When Ni3Al (space group Pmmn) is calculated with WC, the density of states within about 0.2 eV of the Fermi level is 1.231 states/eV per atom.

When PdNiZnIn (space group F-43m) is calculated with GAM, the density of states within about 0.2 eV of the Fermi level is 0.491 states/eV per atom, the mean Fermi velocity is 7.183 10⁵ m/s, the shear modulus (Hill average) is 37.48 GPa, the Young's modulus (Hill average) is 100.7 GPa, the elastic constant C11 is 123.0 GPa and the elastic constant C12 is 99.94 GPa.

We ran EAM (force field) on Au6Cu7 (space group R-3m, no. 166) and found that its lowest optical phonon at the zone centre (negative if imaginary) is 23.96 cm⁻¹.

We ran r2SCAN meta-GGA on the (0 1 0) face of IrPdSi2 (space group Pmc2_1, no. 26) (12.1 Å film) and found that its density of states within about 0.2 eV of the Fermi level is 0.206 states/eV per atom.

We ran r2SCAN+SOC on La2Pd6B (space group P-3m1, no. 164) and found that its density of states within about 0.2 eV of the Fermi level is 0.263 states/eV per atom.

When the (1 0 0) face of Ba3Sr (space group C2/m, no. 12) (6.1 Å film) is calculated with r2SCAN meta-GGA, the work function is 2.2 eV.

We ran r2SCAN meta-GGA on Pb substituting for In in Cu2InAlS2Se2 (space group P1) (1 in 4) and found that its lattice constant a is 5.562 Å, its lattice constant b is 5.578 Å, its lattice constant c is 6.801 Å, its mean distance from the doped site to its 4 nearest neighbours is 2.752 Å and its change in volume per atom is 1.615 %.

When neutral Al on the Ti site in TiRu2Al (space group P4/mmm, no. 123) (32-atom cell) is calculated with r2SCAN meta-GGA, the mean outward shift of the defect site's first shell of neighbours is -0.003 Å and the largest shift of a host atom is 0.040 Å.

We ran DFT (PBEsol) on Mg-site Al in MgGa2 (space group I4/mmm, no. 139) (1 in 9) (remark: doubtful) and found that its density of states within about 0.4 eV of the Fermi level is 0.395 states/eV per atom.

When Au substituting for Ni (site 7 of 7) in IrNi7GeSi7 (space group Pm) (1 in 14) is calculated with r2SCAN meta-GGA, the lattice constant a is 5.242 Å, the lattice constant b is 3.383 Å, the lattice constant c is 11.44 Å, the mean distance from the doped site to its 10 nearest neighbours is 2.632 Å and the change in volume per atom is 2.222 %.

We ran DFT (PBEsol) on the (1 1 0) face of MgZr3Ti2 (space group P4/mmm, no. 123) (8.5 Å film) and found that its surface energy is 1.6 J/m2.

We ran r2SCAN+D3(BJ) on a neutral Se vacancy (site 1 of 3) in HfTaSe3Te (space group P3m1) (24-atom cell, from the pure elements) and found that its formation energy is 4.2 eV.

We ran PET-OMat-S (machine-learned potential) on Hf-site Ti (next to 2 S and 4 Se) in a sheet of Hf2Zr3S7Se3 (1 in 4) and found that its substitution energy is 0.9 eV.

We ran r2SCAN+D3(BJ)-ATM on Ba-site La in Ba3Ga3Si2NbO14 (space group P321, no. 150) (1 in 6) and found that its theoretical widest gap near the Fermi level is 4.205 eV and its theoretical gap between filled and empty levels is 0.000 eV.

When TiNi3Zn2 (space group P-3m1, no. 164) is calculated with DFT-LDA (remark: doubtful: it includes the strain energy of another functional's geometry), the formation energy is -0.4 eV/atom.

We ran DFT (PBEsol) on O-site Cl (next to 2 Ru) in layered perovskite Sr2RuO4 (25% Cl) and found that its density of states within about 0.4 eV of the Fermi level is 0.599 states/eV per atom.